Calculated properties

Zr5BN4 (I4/m), dilute S solute; r²SCAN; solution energy of S on the N site -1.75 eV; E_sol(S_N) at the solubility limit 1.66 eV; S_N defect relaxation volume ΔV_rel 11.3 Å^3